Calculated properties

CdIr8Mg5Si2 (space group Amm2, No. 38)
functional: hybrid DFT (HSE06)
E_form: -0.52 eV atom⁻¹

S3Se3TaW2 (space group Cm, No. 8)
functional: r2SCAN+D3(BJ)
E_form: -0.90 eV atom⁻¹

Al2As2InN (space group P3m1, No. 156)
functional: DFT-PBEsol
E_form: -0.30 eV atom⁻¹

NTiZr2 (space group Immm, No. 71)
functional: vdW-DF3-opt2
remark: doubtful: it includes the strain energy of another functional's geometry
E_form: -1.05 eV atom⁻¹

Ir2Rh7 (space group P-31m, No. 162)
functional: DFT (LDA)
remark: doubtful: it includes the strain energy of another functional's geometry
E_form: 0.00 eV atom⁻¹

O12Se4TeTi (space group P-1, No. 2)
functional: DFT-PBEsol
E_form: -1.23 eV atom⁻¹

InGaSSe (space group Pmn21)
functional: DFT-PBEsol
E_form: -0.51 eV atom⁻¹

VSiGe (space group P3112)
functional: r2SCAN+rVV10
remark: doubtful: it includes the strain energy of another functional's geometry
E_form: -0.28 eV atom⁻¹